First-principles data

Task: estimate the HSE06 result for a-GaSnO_x (Ga:Sn = 1:1) (remark: a learned potential made the glass; not checked against measurements).
Answer: Ga-projected weight of the lowest unoccupied molecular orbital (LUMO) 15 %, Sn-projected weight of the lowest unoccupied molecular orbital (LUMO) 30 % and O-projected weight of the lowest unoccupied molecular orbital (LUMO) 55 %